Computed values

r²SCAN+U run on layered LiCoO2 [R-3m] finished: average sound velocity vm = 4.93 km s⁻¹, highest acoustic velocity v_max over all propagation directions = 8.92 km s⁻¹, minimum sound velocity over all directions = 3.66 km s⁻¹, acoustic impedance Z (polycrystal) = 39.4 MRayl, Cahill's glass limit of the phonon thermal conductivity at 300 K = 1.68 W/(m·K)
r²SCAN run on hexagonal La2O2S [P-3m1] finished: average sound velocity vm = 3.38 km s⁻¹, highest acoustic velocity v_max over all propagation directions = 5.69 km s⁻¹, minimum sound velocity over all directions = 2.83 km s⁻¹, acoustic impedance Z (polycrystal) = 31.6 MRayl, Cahill's glass limit of the phonon thermal conductivity at 300 K = 0.79 W/(m·K)